[ωB97X-D3(BJ)] gas-phase reaction Al(CH3CH(CH3)O)(CH3)2 + Si(OH)(CH3)(OSiH3)2 → Al(OSi(CH3)(OSiH3)2)(CH3CH(CH3)O)(CH3) + CH4, second reactant: a molecular model of a silanol beside a methyl; surface modeled: a low-k organosilicate (remark: the new group bends back onto the metal, which a surface may not allow): reaction entropy at 298 K and 1 bar = -115.5 J/(mol K), zero-point contribution to the reaction enthalpy = 8.1 kJ/mol
[ωB97X-D3(BJ)] the gas-phase ligand exchange TiI4 + BCl3 → TiClI3 + BCl2I: reaction entropy at 298 K and 1 bar = 28.0 J/(mol K), zero-point contribution to the reaction enthalpy = -0.8 kJ/mol
[ωB97X-D3(BJ)] TaCl5 + SiH2Cl2 → TaHCl4 + SiHCl3 (gas-phase ligand exchange): reaction entropy at 298 K and 1 bar = 9.8 J/(mol K), zero-point contribution to the reaction enthalpy = 0.0 kJ/mol
[ωB97X-D3(BJ)] gas-phase oxidative addition Rh(MeCp) + SiH2Cl2 → RhH(SiHCl2)(MeCp): reaction entropy at 298 K and 1 bar = -186.1 J/(mol K), zero-point contribution to the reaction enthalpy = 5.5 kJ/mol
[ωB97X-D3(BJ)] the gas-phase ligand exchange TiCpCl3 + BH3 → TiHCpCl2 + BH2Cl: reaction entropy at 298 K and 1 bar = 5.6 J/(mol K), zero-point contribution to the reaction enthalpy = 1.1 kJ/mol
[ωB97X-D3(BJ)] gas-phase ligand exchange BCl3 + Al(N(CH3)2)3 → BCl2N(CH3)2 + Al(N(CH3)2)2Cl: reaction entropy at 298 K and 1 bar = 19.7 J/(mol K), zero-point contribution to the reaction enthalpy = 6.0 kJ/mol
[ωB97X-D3(BJ)] TiF4 + Al(CH3)3 → Ti(CH3)F3 + Al(CH3)2F (gas-phase ligand exchange): reaction entropy at 298 K and 1 bar = 23.2 J/(mol K), zero-point contribution to the reaction enthalpy = -0.5 kJ/mol
[ωB97X-D3(BJ)] insertion reaction SiF4 + SiH2 → SiH2FSiF3 in the gas phase: reaction entropy at 298 K and 1 bar = -127.0 J/(mol K), zero-point contribution to the reaction enthalpy = 15.1 kJ/mol